Computed values

Within DD-r2SCAN, C-site Al (AlC) in 4H-CSi (at a cubic (k) C lattice site, total spin moment 1 μB in the +4 charge state and 2 μB in the +3 charge state) (remark: it has rearranged away from the named sites; the spin is unsure) is found to have a transition level above valence band (+4/+3) of 0.48 eV and a transition level below conduction band (+4/+3) of 3.03 eV.
A Cl atom (in CH3Cl2Si; bonded to Si, and to Ti of the surface; one of 2 alike) of reacted SiMeCl3 (split into CH3Cl2Si (on Si and Ti) and Cl (on Ti)) on bare, unpassivated (001) surface of the C54 polymorph of TiSi2 (adsorbate coverage of 0.64 per nm²) was studied in r2SCAN ΔSCF on r2SCAN+rVV10 geometries (remark: not checked against measurements; the thin slab distorts; the surface is metastable, as it has a lower form; other products may be lower), where its core-level Cl 2p3/2 binding-energy shift (relative to Cl bonded to Si in gaseous SiMeCl3, after adding the adsorbate-free surface's work function) equals -2.32 eV, its initial-state part of the Cl 2p3/2 shift (relative to Cl bonded to Si in gaseous SiMeCl3, after adding the adsorbate-free surface's work function) equals 0.30 eV and its final-state (screening) part of the Cl 2p3/2 shift (relative to Cl bonded to Si in gaseous SiMeCl3, after adding the adsorbate-free surface's work function) equals -2.62 eV.
C on Si's site next to Ti on Si's site in β-Si3N4 (P63/m) (charge -1, spin 1/2, about Cs symmetry) was studied in PBEsol on HSE06 geometries, where its net spin on all the C atoms equals 0.06 electrons, its net spin on all the N atoms equals 0.13 electrons, its net spin on all the Si atoms equals 0.10 electrons and its net spin on all the Ti atoms equals 0.70 electrons.
W diffusion along the coincidence interface of Ru(0001) with bcc Ta(110) (matched at 6:5 surface cells, rotated by 19.5°, Ta strained by 0.2% and -1.8%) was studied in RPBE (remark: the same calculation in r2SCAN missed its lab check; an idealized interface; metastable, as the host can rebuild around the defect), where its migration barrier of the pair of substitutional W and a vacancy on Ru sites (along [2-1-10]) equals 2.07 eV and its migration barrier of the pair of substitutional W and a vacancy on Ru sites (along [01-10]) equals 2.25 eV.
the gas-phase dissociative electron attachment e⁻ + HfF4(PMe3) → HfF3(PMe3)⁻ (as loosely held pieces) + F was studied in ωB97M-V//ωB97X-D3(BJ) (remark: not checked against measurements), where its thermochemical threshold energy at 0 K equals 6.35 eV.
Within RPBE//rev-vdW-DF2, the reaction Zr(CH3)2Cp2* → Zr(CH3)Cp2* + CH3* on Si-terminated ZrSi2(021) (axes c < a < b) (remark: this method puts whole depositions too far uphill) is found to have a reaction energy (each species adsorbed separately) of -0.58 eV.
Within PBEsol on r2SCAN geometries, Pd-for-W substitution in amorphous W50Si20N30 (averaged over the different sites) (remark: not checked against measurements; a learned potential made the glass; only 1 site gave a value; sites were chosen for an easy hop of the host's atom) is found to have a binding energy to a neighbouring W vacancy (positive if they attract) of 0.36 eV and an activation energy of the vacancy hop relative to W's own (barrier difference less binding) of -1.36 eV.
La on Hf's site next to interstitial H in HfSiO4 (I41/amd) (charge 0) was studied in r²SCAN (remark: such values missed their lab check), where its initial-state O 1s binding-energy shift from the perfect crystal (one atom 3.1 Å from the defect's centre) equals -0.46 eV, its initial-state O 1s binding-energy shift from the perfect crystal (one atom 3.2 Å from the defect's centre) equals 0.17 eV, its initial-state O 1s binding-energy shift from the perfect crystal (one atom 3.3 Å from the defect's centre) equals -0.31 eV, its initial-state O 1s binding-energy shift from the perfect crystal (one atom 3.4 Å from the defect's centre) equals -0.51 eV, its initial-state O 1s binding-energy shift from the perfect crystal (one atom 3.6 Å from the defect's centre) equals 0.05 eV and its initial-state O 1s binding-energy shift from the perfect crystal (one atom 3.8 Å from the defect's centre) equals -0.31 eV.
Within HSE06, Y-site Sc (ScY) in YAG (Al5O12Y3) (Ia-3d) is found to have a distance from the Sc atom to its nearest neighbour, O (charge +2) of 2.17 Å, a displacement of the Sc atom from the lattice site (charge +2) of 0.28 Å, a distance from the Sc atom to its nearest neighbour, O (charge -1) of 2.30 Å and a displacement of the Sc atom from the lattice site (charge -1) of 0.01 Å.
a near-interfacial silicon vacancy in a SiO2/Si0.75Ge0.25 heterostructure ((110) orientation, Si0.75Ge0.25 strained in plane to match silicon) (d_int = 2.9 Å (in Si0.75Ge0.25, from interface #1)) was studied in HISS (remark: one site in one model; shallow levels aren't counted; includes a wider rearrangement of the stack; the carrier is trapped on other atoms nearby; its rebonding leaves an atom further out short of a bond), where its stable charge with the Fermi level at the VBM of Si0.75Ge0.25 equals 1 e and its stable charge with the Fermi level at the CBM of Si0.75Ge0.25 equals -2 e.
ReCl5 + SiCl3 → ReCl4 + SiCl4 (abstraction, gas phase) was studied in ωB97X-D3(BJ), where its Hirshfeld charge on the Re in the first product equals 0.44 e, its Si-Cl distance (new bond in the second product) equals 2.02 Å, its Si-Cl Mayer bond order (new bond in the second product) equals 1.25 and its Hirshfeld charge on the Si in the second product equals 0.34 e.
A C atom (bonded to 3 H and N; one of 4 alike) of intact adsorbed SiMe2(NMe2)2 on TiO2(101) (anatase, clean surface) (adsorbate coverage of 0.86 per nm²) was studied in r2SCAN on r2SCAN+rVV10 geometries, where its Bader charge of C (ground state) equals 0.23 e, its Bader charge of C (with the core hole, counting its charge) equals -0.82 e, its adsorbate's gain of Bader electrons with the core hole (which overstates the charge transfer) equals 0.13 and its range of the initial-state C 1s shifts over the like atoms (highest less lowest) equals 0.27 eV.